Crystal  Case  Theory  Remark  Result
bare Ru(0001)  reaction Ta(NMe2)5 → C10H29N5Ta* + H* (by C-H scission; Ta(NMe2)5 = pentakis(dimethylamido)tantalum) at a full inhibitor layer of aniline (bound by aniline → C6H6N* + ½ H2; 1.9 per nm²), less one molecule per cell,, 1.57 nm² cell, gas at 10 Pa  transition-state theory on optB88-vdW//r²SCAN+rVV10  not checked against measurements; with estimated vibrations  activation energy for reaction out of the adsorbed state from the Arrhenius equation at 250 °C 0.33 eV; log10(k/s⁻¹) from the adsorbed state at 250 °C 6.4; log k_b (base 10, backward reaction, s⁻¹) at 250 °C 6.3; log10 of the reactive sticking coefficient at 250 °C -1.1
face-centred cubic Ir(111) / C / face-centred cubic Ir(111) stack with C at 12.1 × 10¹⁴ cm⁻²  from bottom to top, no twist between close-packed directions, aligned leads  PBEsol+SOC + Landauer transport  the same calculation in r2SCAN missed its lab check on sharp joins of pure metals; an idealized interface; a lower structure may exist  specific resistance (resistance × area) 1.29 fΩ m²; mean reflection coefficient for electrons 70.0 %; Landauer conductance per unit area 0.5429 ×10¹⁵ S/m²
POF3* dissociation to PF2O* + F* at the (211) surface of rhodium  -  rev-vdW-DF2  not checked against measurements  reaction energy E_rxn, non-interacting separate adsorbates -1.00 eV
amorphous multicomponent oxide with In, Ga and Zn cations in a mole ratio of 2:2:1  hydroxyl's O at interstitial H (charge +1)  r²SCAN with a full core hole  such values missed their lab check; a learned potential made the glass; some sites include a lasting rearrangement of the glass  first-moment (centroid) shift ΔE of the O K-edge absorption versus the same atom in the defect-free host, mean for 16 sites 0.90 eV; defect-induced shift of the O K-edge XAS centroid for the same atom (lowest of 16 sites) 0.62 eV; O K-edge absorption centroid shift relative to the same atom without the defect, maximum over 16 sites 1.29 eV; SD (1σ) of the shift in O K-edge XANES centroid energy over 16 sites 0.20 eV; average shift in the center of gravity of the O K-edge absorption relative to the same atom without the defect (3 sites with 1 Ga and 1 Zn nearest neighbors) 0.77 eV; average shift in the center of gravity of the O K-edge absorption relative to the same atom without the defect (3 sites with 1 In and 1 Ga nearest neighbors) 1.12 eV